Calculated properties

Compound, Space group, Method, Result
Ca2ReOs3, P63/mmc, r2SCAN, energy of formation 0.1 eV per atom
BaPtSn, P-6m2, r2SCAN, net moment 0.0 μB per atom